Simulation summary

- Ti<sub>2</sub>Al<sub>7</sub>C (R-3m, no. 166): DFT-PBEsol magnetic moment 0.00 Bohr magnetons per atom
- Li<sub>3</sub>NbO<sub>4</sub> (C2/m, no. 12), gap: G0W0: the Bethe-Salpeter equation (on r2SCAN's bands, from G0W0's gap) computed excitation energy of the lowest bright exciton (using the G0W0 quasiparticle gap) 5.51 eV
- RbTi<sub>2</sub>NbBi<sub>4</sub> (C2/m, no. 12): DFT-r2SCAN ΔH<sub>f</sub> -0.30 eV per atom
- MgMn2As2 (P-3m1): r2SCAN+rVV10, averaged at 300 K average effective mass of holes 0.67 m_0
- Ni<sub>3</sub>SnN (Pm-3m, no. 221): DFT-r2SCAN density ρ 8.87 g/cm³, energy above the convex hull of competing phases 103 meV/atom, E<sub>coh</sub> 4.41 eV per atom, DOS at E<sub>F</sub> 0.73 per eV per atom
- Hf2ZnB2 (P-6m2): DFT-r2SCAN ΔH<sub>f</sub> -0.64 eV per atom
- ZrCu<sub>4</sub>Ag (F-43m, no. 216): DFT-PBEsol ξ<sub>0</sub> (clean limit) 339 nm, product λ⟨ω²⟩ of EPC constant and mean square phonon frequency 159 meV², relative width of the superconducting gap distribution on the Fermi surface 47 %, clean-limit London penetration depth 59 nm, electron-phonon-coupling-weighted log-average phonon energy 16.5 meV
- Na<sub>2</sub>AgSn (F-43m, no. 216): DFT-r2SCAN Allen-Dynes logarithmic average frequency ω<sub>ln</sub> calculated with the r2SCAN functional 7.9 meV, r2SCAN London penetration depth λ<sub>L</sub> in the clean limit 46 nm, r2SCAN superconducting coherence length in the clean limit 2785 nm, r2SCAN product λ⟨ω²⟩ of EPC constant and mean square phonon frequency 43 meV²
- Ti<sub>5</sub>Ru<sub>4</sub>Cu<sub>4</sub> (I4/mmm, no. 139): DFT-r2SCAN computed bandgap energy 0.00 eV
- ThVN<sub>3</sub> (R3c, no. 161): DFT-r2SCAN electronic dielectric permittivity ε<sub>el</sub> (r2SCAN meta-GGA) 13.89
- Cs<sub>4</sub>KLiGa<sub>2</sub>F<sub>12</sub> (R-3m, no. 166): DFT-r2SCAN optical permittivity ε<sub>opt</sub> 2.20, lowest Γ-point optical vibrational wavenumber 49 cm⁻¹, max. Gamma-point phonon frequency (incl. LO/TO splitting) 567 cm⁻¹, average frequency ω<sub>avg</sub> of the polar lattice vibrations 88 cm⁻¹
- Li<sub>4</sub>MgSb<sub>2</sub> (P3m1, no. 156): DFT-r2SCAN ΔH<sub>f</sub> -0.68 eV per atom